First-principles data

crystal	symmetry	case	theory	result
HfSSe	P3m1	-	PBE+D3(BJ)	calculated HOMO-LUMO gap 0.170 eV
hexagonal-diamond germanium	No. 194	under +1.5% of biaxial strain in the (0001) plane	DFT (PBE)	calculated HOMO-LUMO gap 0.000 eV
InGa4Sb5	Cm	Zn substituting for Ga (site 3 of 4), 25% Zn	BLYP	calculated HOMO-LUMO gap 0.000 eV
cesium nickel trichloride	No. 194	Cu incorporated on the Ni sublattice, 25% Cu	HSE06 hybrid DFT	calculated HOMO-LUMO gap 2.502 eV; total spin moment per cell 7 μB; maximum local spin moment 1.663 μB